First-principles data

| compound | case | theory | remark | estimated asymptotic outward kinetic energy of HfF4 for an initial recoil energy of 16.03 eV [eV] |
|---|---|---|---|---|
| fluorinated m-HfO2(001) with a bridging-F coverage of 7.6 nm⁻², subsequently modified by exchanging O for 2 F at 0.9 nm⁻² | recoil ejection of HfF from the surface, HfF kicked as a whole normal to and out of the surface, 3 Hf-O and 3 Hf-F bonds to the surface, Hf lying 1.70 Å below the top atom, 1.06 nm² lateral cell, 0 K | r2SCAN molecular dynamics | not checked against measurements; may be off, as the trajectory didn't conserve energy well | 1.91 |